Formula, Symmetry, Case, Functional, Remark, Result
FeCoTe₂, -, "nanosheet, +2.25% biaxial strain in its plane", GGA-PBEsol, doubtful, vacuum work function 4.0 eV
potassium sulphide (K₂S), Pnma, -, vdW-DF-C09, -, CBM effective mass 0.31 m_0
C49 hafnium disilicide, Cmcm, -, WC, doubtful: it includes the strain energy of another functional's geometry, formation energy per atom -0.6 eV/atom
K2PtC2, P-3m1, -, DFT-LDA, -, volume per atom 22 Å³/atom
wurtzite magnesium oxide, P6₃mc, "+2.4% uniaxial strain along [0001], other dimensions held", GGA-PBEsol, -, ⟨dNN⟩ 1.989 Å; shortest Mg–neighbor distance in the first coordination shell 1.989 Å; longest Mg–X distance (X = first-shell neighbor) 2.005 Å
Sn3SeTe2, P-3m1, -, PET-MAD-S 1.6 (machine-learned potential), -, formation energy per atom -0.3 eV/atom
SnAg2Ga, Fm-3m, at 12 GPa, PET-MAD-S 1.6 (machine-learned potential), -, volume per atom 17 Å³/atom
thorium monosilicide (ThSi), P6₃/mmc, +3% uniaxial strain along [0001], r²SCAN, without LO-TO splitting, ω_max(Γ) 262 1/cm